Simulation summary

| compound | symmetry | case | functional | remark | migration energy E_m along [100] excluding zero-point energy [eV] | migration energy E_m along [100] including r2SCAN ZPE [eV] |
|---|---|---|---|---|---|---|
| TiSi2 (titanium disilicide) | Fddd | C interstitial migration, a < b < c | r2SCAN+rVV10 on rescaled r2SCAN geometries | not checked against measurements | 1.04 | 1.01 |